First-principles data

## orthorhombic Mg₂WO₅ [#63]
r2SCAN results
lattice thermal conductivity in its best direction at 300 K by the Boltzmann equation in r2SCAN: 5.42 W/(m K)

## tetragonal CuAlSnSe₄ [#82]
r2SCAN+rVV10 results
lattice thermal conductivity in its best direction at 300 K by the Boltzmann equation in r2SCAN: 5.97 W/(m K)

## orthorhombic Cu₂TiO₃ [#36]
r2SCAN results
lattice thermal conductivity in its best direction at 300 K by the Boltzmann equation in r2SCAN: 2.31 W/(m K)

## La3Au3Bi4 [I-43d]
r2SCAN results
lattice thermal conductivity in its best direction at 300 K by the Boltzmann equation in r2SCAN: 1.32 W/(m K)

## Cu2MgSiS4 [Pmn21]
r2SCAN results
lattice thermal conductivity in its best direction at 300 K by the Boltzmann equation in r2SCAN: 5.33 W/(m K)

## orthorhombic Y2TiO5 [Pnma]
r2SCAN results
lattice thermal conductivity in its best direction at 300 K by the Boltzmann equation in r2SCAN: 10.68 W/(m K)
rise in the lattice thermal conductivity in r2SCAN at 300 K with one isotope of each element: 0.26 %

## 27R-silicon carbide [#160]
r2SCAN results
lattice thermal conductivity in its best direction at 300 K by the Boltzmann equation in r2SCAN: 398.34 W/(m K)

## orthorhombic BaIn₂Sb₄ [#62]
r2SCAN+rVV10 results
lattice thermal conductivity in its best direction at 300 K by the Boltzmann equation in r2SCAN: 1.60 W/(m K)

## AgCdAlTe3 [Cm]
r2SCAN results
lattice thermal conductivity in its best direction at 300 K by the Boltzmann equation in r2SCAN: 2.29 W/(m K)

## tetragonal CdBeSe₂ [#122], temperature: 300
r2SCAN results
lattice thermal conductivity in its best direction at 300 K by the Boltzmann equation in r2SCAN: 7.51 W/(m K)
mean lattice thermal conductivity with one isotope of each element at 300 K by the Boltzmann equation in r2SCAN: 7.30 W/(m K)
share of the heat-carrying phonons' scattering that is by four-phonon collisions at 300 K by the Boltzmann equation in r2SCAN: 10.3 %
free path beyond which half of the heat is carried at 300 K by the Boltzmann equation in r2SCAN: 158.5 nm
lattice thermal conductivity along a at 300 K by the Boltzmann equation in r2SCAN: 7.51 W/(m K)
lattice thermal conductivity along b at 300 K by the Boltzmann equation in r2SCAN: 7.51 W/(m K)

## B1 magnesium selenide
r2SCAN results
lattice thermal conductivity in its best direction at 300 K by the Boltzmann equation in r2SCAN: 10.68 W/(m K)

## rhombohedral La₃YSe₆ [#148]
r2SCAN+rVV10 results
lattice thermal conductivity in its best direction at 300 K by the Boltzmann equation in r2SCAN: 2.31 W/(m K)